diamond cubic Si in Fd-3m, No. 227, nearest-neighbor Sn<sub>Si</sub>–C<sub>i</sub> pair, charge +1, spin 1/2, about Cs symmetry, nucleus: Si with 4 Si at 2.33 to 2.36 Å, 3.2 Å from the atom with the most spin, mean of 2 alike
functional: HSE06
remark: sensitive to the k-mesh; rough, as it's sensitive to the k-mesh; the isotropic part lacks core polarization
²⁹Si HFC A<sub>xx</sub> (principal value of smallest magnitude): -25.3 MHz
middle principal silicon-29 HFC value by magnitude: -26.1 MHz
largest-magnitude principal component of A(²⁹Si): -41.3 MHz